PBE+D3 run on CuSn3O4 (#25) finished: formation enthalpy = -1.0 eV atom⁻¹
MACE-MPA-0 (machine-learned potential) run on SnO2 (#227) finished: formation enthalpy = -1.4 eV atom⁻¹; vs experimental value: SnO2 (tetragonal, P42/mnm): formation enthalpy = -581 kJ/mol (293 K)
MACE-MPA-0 (machine-learned potential) run on PdIr3SiGe3 (Pm) finished: formation enthalpy = -0.5 eV atom⁻¹
PBEsol run on RuNiAl2 (#123) finished: formation enthalpy = -0.7 eV atom⁻¹
LDA run on Hg2ZnSe3 (C2) (remark: doubtful: it includes the strain energy of another functional's geometry) finished: formation enthalpy = -0.3 eV atom⁻¹
r2SCAN run on V2Mo2Ge3Si5 (#38) finished: formation enthalpy = -0.3 eV atom⁻¹
PBE run on PdAuSn8 (#21) (remark: doubtful: it includes the strain energy of another functional's geometry) finished: formation enthalpy = -0.1 eV atom⁻¹
optB86b-vdW run on SnBiSbTe4 (#160) finished: formation enthalpy = -0.2 eV atom⁻¹
PET-OMAD-S (machine-learned potential) run on HfTi4N5 (R-3m) finished: formation enthalpy = -1.9 eV atom⁻¹
PBEsol run on MgHg3O4 (#6) finished: formation enthalpy = -0.8 eV atom⁻¹
r2SCAN run on TaWRu (#156) (remark: doubtful: it includes the strain energy of another functional's geometry) finished: formation enthalpy = 0.2 eV atom⁻¹
MACE-MPA-0 (machine-learned potential) run on HfZrTi2O8 (#10) finished: formation enthalpy = -3.2 eV atom⁻¹
PBEsol run on Al2Ga2PAs3 (Pm) finished: formation enthalpy = -0.4 eV atom⁻¹
LDA run on Ge3Sb4 (#159) (remark: doubtful: it includes the strain energy of another functional's geometry) finished: formation enthalpy = 0.2 eV atom⁻¹
SevenNet-0 (machine-learned potential) run on GeSi5C6 (#156) finished: formation enthalpy = -0.2 eV atom⁻¹
MACE-MPA-0 (machine-learned potential) run on Ca3BiPAs2 (#187) finished: formation enthalpy = -0.6 eV atom⁻¹
MACE-MPA-0 (machine-learned potential) run on ScAl3O6 (#146) finished: formation enthalpy = -3.2 eV atom⁻¹
AM05 run on Cs2AgGaCl6 (#225) (remark: doubtful: it includes the strain energy of another functional's geometry) finished: formation enthalpy = -1.3 eV atom⁻¹
PBEsol run on ZnSiAs2 (#123) finished: formation enthalpy = 0.3 eV atom⁻¹; vs experimental value: ZnSiAs2 (I-42d): formation enthalpy = -92.9 kJ/mol
WC run on Zr2SiGe (Pmmm) (remark: doubtful: it includes the strain energy of another functional's geometry) finished: formation enthalpy = -0.6 eV atom⁻¹
PBE run on Ga2AlN3 (#156) (remark: doubtful: it includes the strain energy of another functional's geometry) finished: formation enthalpy = -0.7 eV atom⁻¹
PBE run on AuHg (#194) finished: formation enthalpy = 0.0 eV atom⁻¹
LAK run on Ba2Ag2CTe (#187) (remark: doubtful: it includes the strain energy of another functional's geometry) finished: formation enthalpy = 0.0 eV atom⁻¹
rev-vdW-DF2 run on Pb2Si6C5Ge3 (#156) finished: formation enthalpy = 0.4 eV atom⁻¹